First-principles data

- Ge5Te6 [C2/c], temperature: 300: Boltzmann equation in the hybrid HSE06 mean relative phonon linewidth at room temperature (HSE06) 9.4 %